SrCu2S2 (I41/amd) was studied in r²SCAN, where its mass density equals 4.19 g cm⁻³, its ΔE vs. competing phases equals 42 meV atom⁻¹ and its cohesive energy of the solid equals 4.18 eV per atom.
Within r²SCAN, Pr$_{7}$CrNb$_{8}$O$_{32}$ (#5) is found to have a mass density of 5.96 g cm⁻³ and a ΔE vs. competing phases of 43 meV atom⁻¹.
ScAlO3 perovskite (Pnma) was studied in r²SCAN, where its mass density equals 4.30 g cm⁻³, its ΔE vs. competing phases equals 14 meV atom⁻¹ and its cohesive energy of the solid equals 6.79 eV per atom. Experiment gives ScAlO3 (Pnma) a density of 4.28 g/cm³ (perovskite).
Within r²SCAN, CePdSn (#189) is found to have a mass density of 8.66 g cm⁻³, a ΔE vs. competing phases of -85 meV atom⁻¹, a cohesive energy of the solid of 4.71 eV per atom and an electronic DOS g(E$_{F}$) of 0.31 per eV per atom.